Computed values

With HSE06 hybrid DFT, we obtain for N_Si near the SiO2/Si(001) interface (8.9 Å into the Si from interface 1, at a site bonded to 4 Si) (remark: one site in one model) a net spin moment (charge state +1) of 0.00 μB, a length of the N atom's shortest bond, to Si (charge state +1) of 1.995 Å and an intrinsic atomic orbital (IAO) charge of the N atom (charge state +1) of -0.79 e. With HSE06 hybrid DFT, we obtain for a Si vacancy near the interface of SiO2 on 4H-SiC(11-20) (6.8 Å into the 4H-SiC from interface 1, at a site bonded to 4 C) (remark: one site in one model; the defect moves or rebonds away from this site) a net spin moment (charge state 0) of 2 μB, a shortest distance across the vacancy, C-C (charge state 0) of 1.56 Å and a largest Hirshfeld spin of one atom, on C (charge state 0) of 0.48 μB.